Computed values

According to r²SCAN+D4, ordered CuI<sub>2</sub>Br<sub>0.5</sub>Cl<sub>0.5</sub> [Pm] (remark: doubtful: it includes the strain energy of another functional's geometry) has an energy of formation of -0.44 eV per atom.
At the MACE-MPA-0 (machine-learned potential) level, CdSnSi<sub>2</sub>O<sub>7</sub> [C2] shows an energy of formation of -2.34 eV per atom.
At the PBEsol level, Au4In3Sn3Sb2 [R3m] shows an energy of formation of -0.13 eV per atom.
In the lab, Cu3Sn (ε) shows a formation enthalpy of -31 kJ/mol (298 K). At the PET-OMAD-S (machine-learned potential) level, Cu<sub>3</sub>Sn [P6<sub>3</sub>/mmc] shows an energy of formation of -0.02 eV per atom.
At the optB86b-vdW level, C<sub>2</sub>N<sub>2</sub>Te<sub>4</sub> [P2<sub>1</sub>/c] (remark: doubtful: it includes the strain energy of another functional's geometry) shows an energy of formation of 0.49 eV per atom.
According to PET-OMat-S (machine-learned potential), Pd2Li13 [P-1] has an energy of formation of -0.16 eV per atom.
According to r2SCAN, Sr<sub>2</sub>AgAuO<sub>4</sub> [C2/m] has an energy of formation of -1.73 eV per atom.
At the MS1 level, Ce<sub>4</sub>Pt<sub>3</sub>AuIn<sub>2</sub> [Amm2] shows an energy of formation of -0.96 eV per atom.
At the r2SCAN level, SrAu4Sn [F-43m] shows an energy of formation of -0.41 eV per atom.
According to rSCAN, Y<sub>2</sub>MnS<sub>4</sub> [Fd-3m] (remark: doubtful: it includes the strain energy of another functional's geometry) has an energy of formation of -2.03 eV per atom.
According to vdW-DF2, Sn4Pb2S3Te3 [P2/m] has an energy of formation of -0.43 eV per atom.
According to RPA@r²SCAN, ordered ScAs<sub>0.5</sub>Sb<sub>0.5</sub> [R-3m] has an energy of formation of -1.26 eV per atom.
At the PBEsol level, ordered In<sub>2.5</sub>Al<sub>0.5</sub>Sb<sub>0.5</sub>P<sub>3.5</sub> [R3m] shows an energy of formation of -0.11 eV per atom.
According to r²SCAN+rVV10, Os<sub>4</sub>Pt<sub>5</sub> [I4/mmm] has an energy of formation of 0.08 eV per atom.
According to PET-OMat-S (machine-learned potential), CoNi<sub>2</sub>Cu<sub>3</sub>Al<sub>6</sub> [Pm] has an energy of formation of -0.43 eV per atom.
According to r2SCAN, Rh<sub>4</sub>CuZnGa<sub>2</sub> [P4/mmm] has an energy of formation of -0.54 eV per atom.
At the MACE-MPA-0 (machine-learned potential) level, Mg<sub>3</sub>IrO<sub>6</sub> [R-3] shows an energy of formation of -2.00 eV per atom.
According to PET-OMAD-S (machine-learned potential), ZnInSbTe [R3m] has an energy of formation of -0.20 eV per atom.
At the r2SCAN level, ZrW<sub>2</sub>TaC<sub>4</sub> [C2/m] (remark: doubtful: the cell's symmetry or starting geometry may have kept it from a lower structure) shows an energy of formation of -0.39 eV per atom.
At the SevenNet-l3i5 (machine-learned potential) level, BaTi<sub>2</sub>GaO<sub>6</sub> [Cm] shows an energy of formation of -2.55 eV per atom.
At the vdW-DF2 level, Fe<sub>4</sub>P<sub>5</sub>O<sub>13</sub> [P-1] (remark: not the ground state; doubtful: it includes the strain energy of another functional's geometry) shows an energy of formation of -1.60 eV per atom.
At the LDA level, Os<sub>4</sub>IrCoSi<sub>2</sub> [P-4m2] shows an energy of formation of -0.01 eV per atom.
According to PET-MAD-S 1.6 (machine-learned potential), Zr<sub>3</sub>ZnP [Cmcm] (remark: doubtful: it relaxed to a cell whose proportions differ from the given one's by over 8%) has an energy of formation of -0.75 eV per atom.
At the r2SCAN level, Mn<sub>4</sub>SnSe<sub>8</sub> [R-3m] (spins ferromagnetic) shows an energy of formation of -0.66 eV per atom.